Simulation summary

At the r²SCAN ΔSCF on r²SCAN+rVV10 geometries level, a surface Ti atom (bonded to 8 Si, and to Cl and Si of the adsorbate; level with the adsorbate-free surface's top heavy atom; one of 2 alike) beside intact adsorbed SiCl2 on bare C54-phase TiSi2(001) (surface coverage 0.64 nm⁻²) (remark: its lab check passed, but had no case like this; the thin slab distorts; the surface is metastable, as it has a lower form; at best metastable, as a reacted form is lower) shows a Ti 2p3/2 binding energy shift relative to the substrate peak of 0.48 eV, a ΔBE_initial(Ti 2p3/2) vs. substrate peak of 0.90 eV and a final-state contribution to the Ti 2p3/2 core-level shift relative to the substrate peak of -0.42 eV.
At the r²SCAN ΔSCF on r²SCAN+rVV10 geometries level, a surface Ti atom (bonded to 5 O, and to Cl of the adsorbate; 0.6 Å below the adsorbate-free surface's top heavy atom) beside reacted SiCl4 (split into Cl3Si (on O and Ti) and Cl (on Ti)) on clean anatase TiO2(101) surface (surface coverage 0.86 nm⁻²) (remark: its lab check passed, but had no case like this; other products may be lower; less sure for a transition metal in a compound) shows a Ti 2p3/2 binding energy shift relative to the substrate peak of 0.17 eV, a ΔBE_initial(Ti 2p3/2) vs. substrate peak of 0.16 eV and a final-state contribution to the Ti 2p3/2 core-level shift relative to the substrate peak of 0.01 eV.